Compound & Space group & Method & net spin moment [μ_B/atom] \\
\hline
Tl$_{2}$Ti & C2/m, monoclinic & optB86b-vdW & 0.00 \\
Ag2Pd3Se4 & P21/c & r²SCAN & 0.00 \\
Ba$_{2}$Fe$_{3}$O$_{8}$ & C2, monoclinic & r²SCAN+U & 0.00 \\
CrSi$_{3}$ & Pnma, orthorhombic & r²SCAN & 0.00 \\
As$_{16}$O$_{41}$ & P1, triclinic & r²SCAN & 0.00 \\
TaK$_{3}$Se$_{5}$ & P2$_{1}$, monoclinic & rev-vdW-DF2 & 0.00 \\
BaYO₄B & P-6, No. 174 & r²SCAN & 0.00 \\
MnCaGe & Pnma, orthorhombic & r²SCAN & 0.00 \\